Computed values

At the r²SCAN level, Ca3Rh2Ge7 [Cmmm] shows a lightness in the CIE L*a*b* color space of 77, an a* coordinate in CIELAB color space of 4, a b* value of 2 and a metric chroma C*ab of 5.

According to r²SCAN, InSn2S4 [Cmmm] has a lightness in the CIE L*a*b* color space of 66, an a* coordinate in CIELAB color space of 1, a b* value of -3 and a metric chroma C*ab of 3.

According to r²SCAN, Ni5InSb [P4/mmm] has a lightness in the CIE L*a*b* color space of 83, an a* coordinate in CIELAB color space of 1, a b* value of 9 and a metric chroma C*ab of 9.

At the r²SCAN level, HfPd3Pt4 [Immm] shows a lightness in the CIE L*a*b* color space of 84, an a* coordinate in CIELAB color space of -3, a b* value of 7 and a metric chroma C*ab of 8.

According to r²SCAN, Sc5Pd4Sn [P4/mmm] has a lightness in the CIE L*a*b* color space of 73, an a* coordinate in CIELAB color space of 2, a b* value of 12 and a metric chroma C*ab of 13.

According to r²SCAN, Ni2MnAl [I4/mmm] has a lightness in the CIE L*a*b* color space of 73, an a* coordinate in CIELAB color space of -1, a b* value of 3 and a metric chroma C*ab of 3.

According to r²SCAN, Gd2RuPt [P4/mmm] has a lightness in the CIE L*a*b* color space of 78, an a* coordinate in CIELAB color space of -1, a b* value of 7 and a metric chroma C*ab of 7.

According to r²SCAN, Ba2CaZn3Ge4 [P-4m2] has a lightness in the CIE L*a*b* color space of 74, an a* coordinate in CIELAB color space of 5, a b* value of -4 and a metric chroma C*ab of 6.

According to r²SCAN, Ca2Pd5InGe2 [P4/mbm] has a lightness in the CIE L*a*b* color space of 77, an a* coordinate in CIELAB color space of 5, a b* value of 5 and a metric chroma C*ab of 7.

At the r²SCAN level, NiRuSn4 [I4/mcm] shows a lightness in the CIE L*a*b* color space of 75, an a* coordinate in CIELAB color space of -1, a b* value of -1 and a metric chroma C*ab of 2.

At the r²SCAN level, YZr3 [Cmcm] shows a lightness in the CIE L*a*b* color space of 83, an a* coordinate in CIELAB color space of 0.00, a b* value of 1 and a metric chroma C*ab of 1.

According to r²SCAN, ScNb2C3 [Pnma] has a lightness in the CIE L*a*b* color space of 70, an a* coordinate in CIELAB color space of -1, a b* value of -2 and a metric chroma C*ab of 2.